Calculated properties

With r2SCAN+U, we obtain for Ru2CoBa3O9(010) (Cmcm) (outermost layer half a layer of Ba2Co2, subsurface O) a local magnetic moment of the topmost Co atoms of 2.32 μB and a local magnetic moment of the topmost Ru atoms of 1.36 μB.
With r2SCAN+U, we obtain for the (010) surface of alpha-MnMoO4-type CrVO4 (C2/m) (ending in 2 O (out of 6 O) over Cr, half a plane of V, 4 O (out of 6 O) and Cr2V2O4) a local magnetic moment of the topmost Cr atoms of 2.21 μB.
With r²SCAN, we obtain for the (10-10) surface of Mn2GeC (P63/mmc) (ending in Ge (out of Mn2Ge) over 2 Mn (out of Mn2Ge) and 2 C) a local magnetic moment of the topmost Mn atoms of 2.89 μB.
Calculations on cubic perovskite CrLaO3(210) (outermost layer half a layer of LaO, subsurface CrO2) with r2SCAN+U yield a local magnetic moment of the topmost Cr atoms of 2.23 μB.
Calculations on the (20-1) surface of Ba2Ag(PO4)2 (C2/m) (ending in Ba over O) with r²SCAN yield a local magnetic moment of the topmost Ag atoms of 0.46 μB.
With r²SCAN, we obtain for PtNi3(100) (P4/mmm) (outermost layer half a layer of Ni, subsurface NiPt) a local magnetic moment of the topmost Ni atoms of 1.04 μB.
With r²SCAN, we obtain for Cr2CoSe4(20-1) (C2/m) (outermost layer Se, subsurface Cr) a local magnetic moment of the topmost Cr atoms of 2.74 μB and a local magnetic moment of the topmost Co atoms of 2.34 μB.
With r²SCAN, we obtain for MnCo2Ge(111) (Fm-3m) (outermost layer half a layer of Mn, subsurface Co) a local magnetic moment of the topmost Mn atoms of 3.82 μB and a local magnetic moment of the topmost Co atoms of 1.47 μB.